DFT results

At the DFT-PBEsol level, cubic YScPtPd (F-43m) shows a second-order elastic constant C44 of 27.93 GPa, a Hill-averaged Poisson ratio of 0.387, a longitudinal wave velocity of the polycrystalline aggregate of 4.133 km/s, a shear sound speed (polycrystalline) of 1.775 km/s and an elastic-constant Debye temperature TD of 223.7 K. According to PET-MAD-S 1.6 (machine-learned potential), tetragonal Hf₄C₃N (P4/mmm) has a second-order elastic constant C44 of 151.5 GPa, a Hill-averaged Poisson ratio of 0.191, a longitudinal wave velocity of the polycrystalline aggregate of 5.925 km/s, a shear sound speed (polycrystalline) of 3.661 km/s and an elastic-constant Debye temperature TD of 521.1 K. At the PET-OMat-S (machine-learned potential) level, tetragonal Be₂GeSiP₄ (I-4) shows a second-order elastic constant C44 of 79.88 GPa, a Hill-averaged Poisson ratio of 0.199, a longitudinal wave velocity of the polycrystalline aggregate of 7.720 km/s, a shear sound speed (polycrystalline) of 4.734 km/s and an elastic-constant Debye temperature TD of 601.7 K. According to PET-OMAD-S (machine-learned potential), tetragonal SiSe₂ (I-42d) has a second-order elastic constant C44 of 25.22 GPa, a Hill-averaged Poisson ratio of 0.209, a longitudinal wave velocity of the polycrystalline aggregate of 3.172 km/s, a shear sound speed (polycrystalline) of 1.923 km/s and an elastic-constant Debye temperature TD of 215.3 K. According to PET-OMat-S (machine-learned potential), tetragonal Al₄PAs₂Sb (I-42m) has a second-order elastic constant C44 of 48.95 GPa, a Hill-averaged Poisson ratio of 0.259, a Vickers hardness predicted by an empirical model of 5.629 GPa, a longitudinal wave velocity of the polycrystalline aggregate of 5.718 km/s, a shear sound speed (polycrystalline) of 3.261 km/s and an elastic-constant Debye temperature TD of 372.5 K. According to DFT-PBEsol, chalcopyrite CuBSe2 (I-42d) has a second-order elastic constant C44 of 66.16 GPa, a max. Γ phonon freq. (computed cell) of 583.8 cm^-1, a Hill-averaged Poisson ratio of 0.279, a longitudinal wave velocity of the polycrystalline aggregate of 5.428 km/s, a shear sound speed (polycrystalline) of 3.005 km/s and an elastic-constant Debye temperature TD of 390.6 K. According to PET-MAD-S 1.6 (machine-learned potential), hexagonal KAgTe (P-6m2) has a second-order elastic constant C44 of 8.75 GPa, a Hill-averaged Poisson ratio of 0.269, a longitudinal wave velocity of the polycrystalline aggregate of 3.166 km/s, a shear sound speed (polycrystalline) of 1.780 km/s and an elastic-constant Debye temperature TD of 184.7 K. At the SevenNet-0 (machine-learned potential) level, trigonal In₂Al₄P₅As (P3m1) shows a second-order elastic constant C44 of 25.58 GPa, a Hill-averaged Poisson ratio of 0.313, a Vickers hardness predicted by an empirical model of 4.600 GPa, a longitudinal wave velocity of the polycrystalline aggregate of 5.726 km/s, a shear sound speed (polycrystalline) of 2.988 km/s and an elastic-constant Debye temperature TD of 349.9 K. According to PET-MAD-S 1.6 (machine-learned potential), KGaTe2 (I4/mcm) has a second-order elastic constant C44 of 12.14 GPa, a Hill-averaged Poisson ratio of 0.226, a longitudinal wave velocity of the polycrystalline aggregate of 2.909 km/s, a shear sound speed (polycrystalline) of 1.730 km/s and an elastic-constant Debye temperature TD of 179.1 K. At the DFT-PBEsol level, BaNiZnBr6 (P312) shows a second-order elastic constant C44 of 14.86 GPa, a largest local spin magnetic moment μ_spin of 1.374 μB, a Hill-averaged Poisson ratio of 0.342, a longitudinal wave velocity of the polycrystalline aggregate of 3.200 km/s, a shear sound speed (polycrystalline) of 1.567 km/s and an elastic-constant Debye temperature TD of 169.8 K. According to PET-OMAD-S (machine-learned potential), tetragonal CaZnAl (P4/nmm) has a second-order elastic constant C44 of 22.30 GPa, a Hill-averaged Poisson ratio of 0.255, a longitudinal wave velocity of the polycrystalline aggregate of 4.853 km/s, a shear sound speed (polycrystalline) of 2.782 km/s and an elastic-constant Debye temperature TD of 328.1 K. At the PET-MAD-S 1.6 (machine-learned potential) level, TaNb3W2C3 (P3m1) shows a second-order elastic constant C44 of 71.21 GPa, a Hill-averaged Poisson ratio of 0.330, a longitudinal wave velocity of the polycrystalline aggregate of 5.702 km/s, a shear sound speed (polycrystalline) of 2.874 km/s and an elastic-constant Debye temperature TD of 403.3 K. According to PET-OMAD-S (machine-learned potential), HfZrAu2 (P4mm) has a second-order elastic constant C44 of 82.34 GPa, a Hill-averaged Poisson ratio of 0.307, a longitudinal wave velocity of the polycrystalline aggregate of 3.888 km/s, a shear sound speed (polycrystalline) of 2.053 km/s and an elastic-constant Debye temperature TD of 255.8 K. According to PET-OMAD-S (machine-learned potential), hexagonal RbCdP (P-6m2) has a second-order elastic constant C44 of 10.57 GPa, a Hill-averaged Poisson ratio of 0.253, a longitudinal wave velocity of the polycrystalline aggregate of 3.527 km/s, a shear sound speed (polycrystalline) of 2.029 km/s and an elastic-constant Debye temperature TD of 217.0 K. According to PET-OMAD-S (machine-learned potential), trigonal TiSn₃C₄ (P3m1) has a second-order elastic constant C44 of 48.63 GPa, a Hill-averaged Poisson ratio of 0.293, a longitudinal wave velocity of the polycrystalline aggregate of 6.039 km/s, a shear sound speed (polycrystalline) of 3.268 km/s and an elastic-constant Debye temperature TD of 438.7 K. According to PET-OMAD-S (machine-learned potential), AlN has a second-order elastic constant C44 of 104.2 GPa, a Hill-averaged Poisson ratio of 0.248, a longitudinal wave velocity of the polycrystalline aggregate of 10.36 km/s, a shear sound speed (polycrystalline) of 6.000 km/s and an elastic-constant Debye temperature TD of 906.4 K. Experiment gives AlN (P63mc) a C44 of 125 GPa, a Poisson's ratio of 0.25 (ceramic, 298 K), a longitudinal speed of sound of 10800 m/s, a transverse speed of sound of 6333 m/s (wurtzite) and a Debye temperature of 903 K (hexagonal, from elastic constants, from single-crystal elastic constants). According to SevenNet-l3i5 (machine-learned potential), rhombohedral Ca₂IrB (R3m) has a second-order elastic constant C44 of 4.61 GPa and a Hill-averaged Poisson ratio of 0.337. At the DFT-PBEsol level, PtPdAl2 (Fm-3m) shows a second-order elastic constant C44 of 90.06 GPa, an unscreened plasma energy averaged over polarisation directions of 7.899 eV, an orientationally averaged ρλ figure of merit of 8.259 10⁻¹⁶ Ω m², a Hill-averaged Poisson ratio of 0.377, a longitudinal wave velocity of the polycrystalline aggregate of 4.947 km/s and a shear sound speed (polycrystalline) of 2.200 km/s. At the PET-OMat-S (machine-learned potential) level, tetragonal Ca₂CuPtN (P4/mmm) shows a second-order elastic constant C44 of 32.44 GPa, a Hill-averaged Poisson ratio of 0.266, a longitudinal wave velocity of the polycrystalline aggregate of 4.643 km/s, a shear sound speed (polycrystalline) of 2.621 km/s and an elastic-constant Debye temperature TD of 331.0 K. At the PET-OMAD-S (machine-learned potential) level, rhombohedral ordered Ba₀.₅Ca₀.₅Te (R-3m) shows a second-order elastic constant C44 of 27.74 GPa, a Hill-averaged Poisson ratio of 0.255, a longitudinal wave velocity of the polycrystalline aggregate of 3.485 km/s, a shear sound speed (polycrystalline) of 1.997 km/s and an elastic-constant Debye temperature TD of 199.6 K. At the PET-OMat-S+D3(BJ) (machine-learned potential) level, rhombohedral CdGa₄Bi₄Se (R3m) shows a second-order elastic constant C44 of 15.78 GPa, a Hill-averaged Poisson ratio of 0.303, a longitudinal wave velocity of the polycrystalline aggregate of 3.089 km/s, a shear sound speed (polycrystalline) of 1.641 km/s and an elastic-constant Debye temperature TD of 172.5 K. According to PET-OMAD-S (machine-learned potential), tetragonal CdMg₂SeTe₂ (I-4m2) has a second-order elastic constant C44 of 17.50 GPa, a Hill-averaged Poisson ratio of 0.358, a longitudinal wave velocity of the polycrystalline aggregate of 3.540 km/s, a shear sound speed (polycrystalline) of 1.666 km/s and an elastic-constant Debye temperature TD of 177.6 K. At the MACE-MPA-0 (machine-learned potential) level, rhombohedral SrCu₂Cd (R-3m) shows a second-order elastic constant C44 of 13.43 GPa, a Hill-averaged Poisson ratio of 0.309, a longitudinal wave velocity of the polycrystalline aggregate of 3.127 km/s, a shear sound speed (polycrystalline) of 1.645 km/s and an elastic-constant Debye temperature TD of 191.2 K. According to SevenNet-0 (machine-learned potential), hexagonal Ta₂VC (P6₃/mmc) has a second-order elastic constant C44 of 36.23 GPa, a Hill-averaged Poisson ratio of 0.396, a longitudinal wave velocity of the polycrystalline aggregate of 4.832 km/s, a shear sound speed (polycrystalline) of 2.008 km/s and an elastic-constant Debye temperature TD of 279.8 K. According to GFN1-xTB (tight binding), trigonal TlGa₂Al₃As₆ (P3m1) has a second-order elastic constant C44 of 13.00 GPa, a Hill-averaged Poisson ratio of 0.334, a longitudinal wave velocity of the polycrystalline aggregate of 4.009 km/s, a shear sound speed (polycrystalline) of 2.001 km/s and an elastic-constant Debye temperature TD of 230.5 K. According to DFT-PBEsol, cubic TaIrSi (F-43m) has a second-order elastic constant C44 of 111.0 GPa, a Hill-averaged Poisson ratio of 0.327, a longitudinal wave velocity of the polycrystalline aggregate of 5.191 km/s, a shear sound speed (polycrystalline) of 2.634 km/s and an elastic-constant Debye temperature TD of 341.1 K. At the PET-MAD-S 1.6 (machine-learned potential) level, Ag5Sn (R32) shows a second-order elastic constant C44 of 24.75 GPa, a Hill-averaged Poisson ratio of 0.367, a longitudinal wave velocity of the polycrystalline aggregate of 3.435 km/s, a shear sound speed (polycrystalline) of 1.573 km/s and an elastic-constant Debye temperature TD of 200.3 K. According to BLYP, cubic LiScNiSi (F-43m) has a second-order elastic constant C44 of 70.39 GPa, a Hill-averaged Poisson ratio of 0.258, a longitudinal wave velocity of the polycrystalline aggregate of 6.627 km/s, a shear sound speed (polycrystalline) of 3.784 km/s and an elastic-constant Debye temperature TD of 522.6 K. At the DFT-PBEsol level, Cd2ZnS2Te (P3m1) shows a second-order elastic constant C44 of 15.91 GPa, a Hill-averaged Poisson ratio of 0.352, a longitudinal wave velocity of the polycrystalline aggregate of 3.874 km/s, a shear sound speed (polycrystalline) of 1.852 km/s and an elastic-constant Debye temperature TD of 210.1 K. At the DFT-PBEsol level, cubic NbRhCo₄ (F-43m) shows a second-order elastic constant C44 of 100.9 GPa, a max. Γ phonon freq. (computed cell) of 382.8 cm^-1, a largest local spin magnetic moment μ_spin of 1.400 μB, a Hill-averaged Poisson ratio of 0.320, a longitudinal wave velocity of the polycrystalline aggregate of 6.095 km/s and a shear sound speed (polycrystalline) of 3.137 km/s. At the DFT-PBEsol level, In4GaP2Sb3 (R3m) shows a second-order elastic constant C44 of 21.91 GPa, a Hill-averaged Poisson ratio of 0.295, a Vickers hardness predicted by an empirical model of 3.693 GPa, a longitudinal wave velocity of the polycrystalline aggregate of 3.955 km/s, a shear sound speed (polycrystalline) of 2.133 km/s and an elastic-constant Debye temperature TD of 229.3 K. According to DFT-PBEsol, tetragonal In₂GeS (I-42d) has a second-order elastic constant C44 of 28.77 GPa, a max. Γ phonon freq. (computed cell) of 241.7 cm^-1, a Hill-averaged Poisson ratio of 0.316, a longitudinal wave velocity of the polycrystalline aggregate of 3.927 km/s, a shear sound speed (polycrystalline) of 2.035 km/s and an elastic-constant Debye temperature TD of 224.8 K.